## P63/mcm Y5Ge3(0001) on R-3m GeSb2Te4(0001)
r²SCAN+rVV10 results
remark: this method failed a lab check: work of separation
interfacial work of separation: 2.22 J/m2

## Si (111)–NiSi₂ interface, with segregated Zr
r²SCAN results
interfacial energy σ: 0.37 J/m2

## RuAl(110) on SrO(110) (rock salt structure)
r²SCAN+rVV10 results
remark: this method failed a lab check: a work of adhesion's change between two substrates
interfacial work of separation: 1.51 J/m2
work of adhesion (capped at twice the metal surface energy): 1.51 J/m2
contact angle θ: 116 degrees

## GeS/SnSb₂Te₄ vdW heterojunction
r²SCAN+rVV10 with HSE06 band edges results
electron barrier from SnSb₂Te₄ into GeS: 1.297 eV